We ran RPBE ΔSCF on r²SCAN+rVV10 geometries on a C atom (in C9H15Pt; bonded to 2 H and C, and to Ru of the surface) of the adsorbed product of the step Pt(MeCp)Me3 → C9H15Pt* + H* (Pt(MeCp)Me3 dissociates at a C-H bond of the ring's methyl) on pristine ruthenium (0001) substrate (coverage 0.99 per nm²) (remark: its lab check passed, but had no case like this; the product may have lower forms) and found that its EB(C 1s) (EF = 0, calibrated to one experimental line) is 283.73 eV.
We ran RPBE ΔSCF on r²SCAN+rVV10 geometries on a C atom (bonded to H and 2 C, and to Ir of the surface) of intact adsorbed hexafluoroacetylacetone (enol) on Ir(111), with a quarter layer of O in fcc hollows (2×2) (coverage 0.98 per nm²) (remark: its lab check passed, but had no case like this; a bond of the surface opens) and found that its EB(C 1s) (EF = 0, calibrated to one experimental line) is 284.04 eV.